Computed values

At the PBEsol level, Fe$_5$Co$_2$Pt (R3m) ((0001) plane strained biaxially by +3%) shows a magnetization M of 2.18 μB/atom.
At the PBEsol level, Cd3SnPb2As3Sb3 (Cm) shows a formation energy of 0.06 eV/atom.
According to r2SCAN+rVV10, As$_2$NbTe$_3$ (P$\bar{3}$m1) has a mean density of states in a window of roughly ±0.4 eV centred on E$_F$ of 0.474 states/eV per atom.
According to r²SCAN, Nb$_8$Al (I4/mmm) (at the lattice parameters of Nb$_8$In) has a calculated band-gap energy of 0.00 eV.
At the r2SCAN+SOC level, CaYLi2In2 (P-3m1) shows a calculated band-gap energy of 0.00 eV.
According to PBEsol, Cr2RhPt (Cmmm) (on the lattice of V2RhPt) has a ν (Hill average) of 0.221, a polycrystalline P-wave velocity of 5.751 km/s, a S-wave velocity of the polycrystalline material of 3.444 km/s and a Debye temperature (elastic) of 475.7 K.
At the HSE06 level, UAgSb$_2$ (P4/nmm) shows a formation energy of -0.66 eV/atom.
According to PBEsol, CaB$_2$O$_4$ (I4/m) has a single-crystal elastic constant C13 of -15.64 GPa, a single-crystal elastic constant C33 of 388.9 GPa, a single-crystal elastic constant C44 of 22.51 GPa, a ν (Hill average) of 0.213, a polycrystalline P-wave velocity of 6.559 km/s and a S-wave velocity of the polycrystalline material of 3.962 km/s.